Simulation summary

At the r²SCAN level, the (2 0 1) surface plane of Y₃ZrN₄ (yttrium zirconium nitride) in Cmmm, no. 65 shows a work function φ of 1.83 eV.